Task: estimate the TASK result for an interstitial O defect in the near-interface region of an amorphous HfO$_2$/monolayer MoS$_2$ stack (0.4 Å into the monolayer MoS2 from interface 1, bonded to 3 Hf at charge +1, bonded to 3 Hf at charge -2) (remark: one site in one model; one charge is only metastable; includes a wider rearrangement of the stack; the defect moves or rebonds away from this site; not converged with the cell's size; its depth differs with its charge; the same calculation in HSE06 missed its lab check).
Answer: (+1/0) charge transition level above the VBM of monolayer MoS$_2$ -1.16 eV and (0/-1) charge transition level above the VBM of monolayer MoS$_2$ 2.80 eV

Task: estimate the TASK result for an O vacancy with added 2 H near the interface of amorphous Al2O3 on monolayer MoS2 (1.5 Å into the amorphous Al2O3 from interface 1) (remark: one site in one model; includes a wider rearrangement of the stack; the defect moves or rebonds away from this site; the same calculation in HSE06 missed its lab check).
Answer: (+2/0) charge transition level above the VBM of monolayer MoS$_2$ 1.69 eV

Q: What does HISS give for an interstitial H defect in the near-interface region of an amorphous SiO$_2$/monolayer MoS$_2$ stack (site 0.4 Å deep in the MoS$_2$ monolayer from interface 2, bound to 1 O (charge +1) or to 1 S (charge -1)) (remark: one site in one model; includes a wider rearrangement of the stack; the same calculation in HSE06 missed its lab check)?
A: The (+1/-1) charge transition level above the VBM of monolayer MoS$_2$ is 1.95 eV.